DFT results

Formula & System & Method & Remark & Result \\
\hline
N(ads) as an atomic adsorbate on Si-terminated TaSi2(10-12) & - & optB88-vdW//rev-vdW-DF2 & the same calculation in rev-vdW-DF2 missed its lab check; the surface itself rearranges & formation energy (against NH3(g) and H2(g)) -0.68 eV \\
aqueous Si(OH)3-F + H2O reaction (Si–F cleavage assisted by HF) & 1 M etchant, 3 more waters treated explicitly, associative channel & r2SCAN-D4/SMD//B3LYP-D4 & this method missed its lab check & Gibbs energy barrier at 25 °C (largest rise from the reactants or any minimum reached first) 66.7 kJ/mol; log10 of the Eyring rate per bond in s⁻¹ (25 °C, 1 mol/L of etchant) 1.1 \\